First-principles data

| compound | system | theory | remark | energy change of the reaction (products minus reactants) [eV] |
|---|---|---|---|---|
| oxygen vacancy near the Al2O3/Al0.25Ga0.75N(0001) interface | 1.1 Å into the amorphous Al2O3 from interface 1, the Ga face, (0001), of Al0.25Ga0.75N against Al2O3, total charge 0, reaction: the O vacancy + H2 → 2 H on its cations | r2SCAN+rVV10 | one path at one site in one model; the start was held apart, and is no minimum; not checked against measurements | -2.13 |
| a regular Si-O bond near the interface of SiO2 on the polar faces of Al0.25Ga0.75N | 1.4 Å into the amorphous SiO2 from interface 2, the N face, (000-1), of Al0.25Ga0.75N against SiO2, total charge 0, reaction: Si-O + H2 → Si-H + H-O | HSE06 | one path at one site in one model; the bonds that change differ from those named; the reactants have a lower arrangement; the products have a lower arrangement; not checked against measurements | 1.62 |
| regular O atom near the interface of SiO2 on 4H-SiC(1-100) | 2.0 Å into the amorphous SiO2 from interface 1, total charge +1, reaction: among the atoms of H in a bond of the channel, a step that breaks C-H and forms O-H | r2SCAN | one path at one site in one model; the products have a lower arrangement; not checked against measurements | 0.29 |
| As dangling bond with one As, one Ga and one In back-bond near the Al2O3/As-terminated In0.5Ga0.5As(001) interface | 1.4 Å into the In0.5Ga0.5As from interface 2, the lower As-terminated (001) face of In0.5Ga0.5As against Al2O3, total charge 0, reaction: As-F + H2O → As-OH + HF | HSE06 | one path at one site in one model; the bonds that change differ from those named; an end point may not be fully relaxed; the path dips below its end; the end differs between HSE06 and r2SCAN; not checked against measurements | 0.77 |
| O dangling bond (backed by one Si) near the interface of SiO2 on pseudomorphically strained Si0.5Ge0.5(001) lattice-matched to Si | 5.3 Å into the amorphous SiO2 from interface 1, total charge 0, reaction: O-H + H′2 → O-H′ + HH′ | HISS | one path at one site in one model; the reactants have a lower arrangement; the products have a lower arrangement; the same calculation in HSE06 missed its lab check | -0.08 |
| Ge DB backed by three O atoms near the Ge(001)/GeO2 interface | 3.7 Å into the amorphous GeO2 from interface 2, total charge 0, reaction: Ge• + HF → Ge-F + H | HISS | one path at one site in one model; not checked against measurements | 1.07 |
| a Si dangling bond (backed by three O) near the interface of SiO2 on Si(001) (model 3) | 3.6 Å into the amorphous SiO2 from interface 2, total charge 0, reaction: Si-H + NH3 → Si-NH2 + H2 | r2SCAN+rVV10 | one path at one site in one model; the reactants have a lower arrangement; the products have a lower arrangement; not checked against measurements | -0.30 |
| silicon dangling bond back-bonded to one oxygen and two germanium atoms near the interface of HfO2/SiO2 on Si0.75Ge0.25(001) biaxially strained to match silicon | 0.4 Å into the Si0.75Ge0.25 from interface 4, the lower (001) face of Si0.75Ge0.25 against SiO2, total charge 0, reaction: Si• + HF → Si-F + H | r2SCAN | one path at one site in one model; the released atom ends up bonded, not free; an end point may not be fully relaxed; the path dips below its start; not checked against measurements | -1.18 |